| Crystal | Space group | Case | Method | Remark | Result |
|---|---|---|---|---|---|
| gas-phase reaction SiH3OH → SiH2O + H2 | - | - | transition-state theory on r²SCAN-D4//PBE0-D3(BJ) with Lindemann falloff | the same calculation in ωB97M-V missed its lab check on main-group rates | log10(k/s⁻¹) at 300 °C and 100 Pa N2 -10.7 |
| decomposition of surface-bound CH2C(O)O to surface-bound CHC(O)O and hydrogen adatom on Ir(211) | - | - | harmonic transition-state theory on rev-vdW-DF2 | this method missed its lab check on barriers | log10 of the rate constant of the forward reaction in s⁻¹ at 200 °C 7.9; log10 of the rate constant of the forward reaction in s⁻¹ at 300 °C 8.9; log10 of the rate constant of the forward reaction in s⁻¹ at 400 °C 9.7; log10(k_rev/s⁻¹) at 300 °C, per site at unit coverages 6.4 |
| second transition state in the aqueous oxidation of the Ge-H bond of Ge(GeH3)(OH)2-H (a cluster model of germanium) by HO2⁻ | - | 3 further explicit waters, etchant at 1 mol/L, multistep oxidation; at this point: H-O forms, Ge-H breaks and O-O breaks | ωB97M-V/SMD//B3LYP-D4 | probably too high, as this functional overestimates saddles with a long O-O bond | Wiberg bond order (WBO) of the germanium–hydrogen bond to the leaving group 0.56; charge of the central Ge in Knizia's intrinsic atomic orbital scheme 1.15 e; leaving H atom charge (IAO) -0.08 e |
| a-In-Zn-O (cation ratio In:Zn = 1:3) | - | O atom (bonded to 1 In and 3 Zn; 3.71 Å from the defect) at interstitial H (charge +1; as a hydroxyl; nearest metals Zn at 2.3 Å, In at 2.7 Å, Zn at 2.7 Å, Zn at 2.8 Å and In at 2.8 Å) | LAK on r²SCAN geometries | such values missed their lab check; a learned potential made the glass | ¹⁷O C_Q 2.27 MHz |
| amorphous InGaZnO4 of low density (5.53 g/cm³) | - | In atom (neighbours O at 1.97, 2.01, 2.07 and 2.20 Å; nearest metal Ga at 2.75 Å; 3.32 Å from the defect) at an O vacancy (charge +2; the missing O was bonded to 2 In and 1 Zn; nearest metals Zn at 2.8 Å, In at 2.9 Å, Zn at 3.2 Å, In at 3.3 Å and Ga at 3.6 Å) | LAK ΔSCF on r²SCAN geometries | not checked against measurements; a learned potential made the glass; without the cell's charged background, about 0.2 eV higher per unit of positive charge | indium 3d core-level binding energy minus its mean value in the film without defects 0.15 eV |
| interstitial H in a non-crystalline In-Ga-Zn mixed oxide (In:Ga:Zn = 5:1:6 by moles of metal) | - | - | HSE06 + transition-state theory with r²SCAN prefactors | a learned potential made the glass; the activation energy is too high, to judge by measurements | sample-to-sample σ of the diffusion activation energy Ea(D), charge +1, temperature range 100–400 °C 0.12 eV |
| bare, unpassivated (001) surface of the C54 polymorph of TiSi2 | - | C atom (bonded to 2 H, C and S) of intact adsorbed EtSH, adsorption density 0.64 nm⁻² | r²SCAN ΔSCF on r²SCAN+rVV10 geometries | its lab check passed, but had no case like this; the thin slab distorts; the surface is metastable, as it has a lower form | BE(C 1s) relative to the Fermi edge with single-line experimental calibration 285.77 eV |
| wurtzite GaN | P63mc | interstitial Rh, net spin 1 μB at charge +2 and 2 μB at charge +1 | DD-r²SCAN | such values missed their lab check | full width at half maximum of the emission band at 0 K for electron capture at charge +2 0.44 eV; FWHM at 0 K of the luminescence from hole capture by a centre of charge +1 0.38 eV |
| isolated neutral F–Ca diatomic system | - | lowest-energy electronic solution found, head-on encounter, energy as ECM | scalar-relativistic Hartree-Fock | not checked against measurements | distance of closest approach r0 at E = 1000 eV 0.3725 Å; distance of closest approach r0 at E = 3000 eV 0.228 Å |
| gas-phase dissociation Ni(CO)(CNMe) → Ni(CO) + CNMe | - | CNMe: methyl isocyanide | CCSD(T)//ωB97X-D3(BJ) | not checked against measurements; some of this molecule's thresholds have a large triples correction | dissociation energy at 0 K 2.15 eV |
| oxidative addition reaction RhCl(PF3) + H2 → RhH2Cl(PF3) in the gas phase | - | - | ωB97X-D3(BJ) | - | product H-H distance (bond broken in the reaction) 2.02 Å; product-state H–H bond order from Mayer analysis (bond broken in the reaction) 0.00; Rh–H internuclear separation for the product's new bond 1.50 Å; product Mayer bond order for the newly created Rh–H bond 0.94; Hirshfeld charge on Rh in the product 0.27 e |
| lanthanum substituted on the hafnium site at the 180° domain wall on (010) in ferroelectric Pca2_1 Hf0.5Zr0.5O2 | - | tetragonal pattern preserved, polar layers aligned, layered cation ordering alternating along c, charge state -1, defect at (0, 0, 0) in the nonpolar parent cell, one defect per 53 Å² of wall area, wall motion with O remaining inside its cation tetrahedron | r²SCAN+rVV10 | not checked against measurements; the wall slides freely from some places; a well on the path isn't counted; uncorrected for its images' field, which can attract the wall | overall activation energy for the domain wall to cross the defect, easier direction 0.348 eV; overall migration barrier of the domain wall past the defect in the harder direction 0.532 eV |